DFT results

excess fluorine atom in a-Ta50Si20N30, averaged over cells, excluding ZPE by PBEsol on rescaled r2SCAN geometries (remark: not checked against measurements; for H in metallic glasses such barriers are mostly above the measured ones; a learned potential made the glass) => permeation activation energy (per atom, referenced to gas-phase F2) -0.64 eV
excess fluorine atom in a-Ti42C17N41, one supercell, highest-energy transition state of the easiest percolating path, with Ti atoms at 1.99, 2.03 and 2.50 Å, ZPE not included by r²SCAN (remark: not checked against measurements; a cell of the glass isn't fully settled; the settled glass's own saddles weren't calculated, which makes the barrier unsure; for H in metallic glasses such barriers are mostly above the measured ones; a learned potential made the glass) => permeation activation energy (per atom, referenced to gas-phase F2) -1.69 eV
excess sulfur atom in a-MoN, one cell, TS of the lowest-barrier percolation pathway, neighbors N–1.64 Å, Mo–2.30/2.42/2.44/2.71/2.72 Å, ZPE neglected by r²SCAN (remark: not checked against measurements; an unconverged hop may be higher; for H in metallic glasses such barriers are mostly above the measured ones; a learned potential made the glass) => permeation activation energy (per atom, referenced to gas-phase triplet S2) 3.01 eV
excess fluorine atom in a-Ti47N33O20, in one cell, at the highest saddle of the easiest endless path, with nearby atoms Ti 2.01, Ti 2.16, O 2.28, Ti 2.42, Ti 2.47 Å away, without zero-point energy by r²SCAN (remark: not checked against measurements; the glass itself settled at a saddle, which makes this unsure; a cell of the glass isn't fully settled; the settled glass's own saddles weren't calculated, which makes the barrier unsure; for H in metallic glasses such barriers are mostly above the measured ones; a learned potential made the glass) => permeation activation energy (per atom, referenced to gas-phase F2) -2.58 eV